Calculations on BiCuF6 (space group No. 225) with r2SCAN+U yield a volume of 17.4 Å³/atom.

Calculations on Al2Cu4Pa (space group No. 139) with r²SCAN yield a states at Fermi level with spin-orbit coupling of 0.63 per eV per atom.

Calculations on In6SnBi (space group P4/mmm) with r²SCAN yield an electrons per atom (filled shells, In 5s) of 1.4, a band centre from the Fermi level (filled shells, In 5s) of -4.41 eV, an electrons per atom (filled shells, In 5p) of 1.6, a band centre from the Fermi level (filled shells, In 5p) of -3.72 eV, an electrons per atom (filled shells, Sn 5s) of 1.6 and a band centre from the Fermi level (filled shells, Sn 5s) of -6.53 eV.

With r2SCAN+rVV10, we obtain for SbSrY (space group No. 139) an energy of formation of -1.02 eV/atom.

Calculations on KNaFeBr4 (space group P21) with r2SCAN+U+rVV10 yield a hole mass (along b) of 9.9 m_e.

With r²SCAN, we obtain for As2CaCo2 (space group No. 139) a net moment of 0.33 μB/atom.

With r²SCAN, we obtain for orthorhombic manganese monophosphide a states at the Fermi level per eV per atom of its element (Mn 3d) of 0.74 and a states at the Fermi level per eV per atom of its element (P 3p) of 0.13.

With r2SCAN+rVV10, we obtain for CaSe4SrY2 (space group No. 10) a colour CIELAB (L*) of 34, a colour CIELAB (a*) of 27, a colour CIELAB (b*) of -4 and a colour CIELAB (C*) of 28.